First-principles data

Within r²SCAN+U+rVV10, TlCaFeBr5 in C2/c, monoclinic is found to have a formation energy from the elements of -1.37 eV/atom.